{"formula": "Ti2SbSe6", "sg": "C2/m", "xc": "r²SCAN+rVV10", "bulk modulus [GPa]": 34}
{"formula": "monoclinic InVO4", "sg": "C2/m", "experiment": "InVO4 (CrVO4-type, Cmcm): bulk modulus 69 GPa", "xc": "DFT-r2SCAN", "bulk modulus [GPa]": 131}
{"formula": "Cu4HfSc3", "sg": "R-3m", "xc": "DFT-r2SCAN", "bulk modulus [GPa]": 106}
{"formula": "C3H14FGe2InN2O7", "sg": "P-1", "xc": "r²SCAN+rVV10", "bulk modulus [GPa]": 28}
{"formula": "LuPS4 (lutetium thiophosphate)", "sg": "P2_1/c", "xc": "r²SCAN+rVV10", "bulk modulus [GPa]": 25}
{"formula": "C16H12Cl2HgN4O2", "sg": "P-1", "xc": "r²SCAN+rVV10", "bulk modulus [GPa]": 14}
{"formula": "Zn3IrBa", "sg": "Pm-3m", "xc": "DFT-r2SCAN", "bulk modulus [GPa]": 76}
{"formula": "InNiPr", "sg": "P-62m", "xc": "DFT-r2SCAN", "bulk modulus [GPa]": 82}
{"formula": "A15 tungsten", "experiment": "W (Im-3m): bulk modulus 310 GPa (soft)", "xc": "DFT-r2SCAN", "bulk modulus [GPa]": 316}
{"formula": "Laves phase Bi2Rb", "xc": "r²SCAN+rVV10", "bulk modulus [GPa]": 34}
{"formula": "Sn2Al3AgSc3", "sg": "P-62m", "xc": "DFT-r2SCAN", "bulk modulus [GPa]": 85}
{"formula": "NiK2Cl4", "sg": "I4/mmm", "xc": "r²SCAN+U+rVV10", "bulk modulus [GPa]": 30}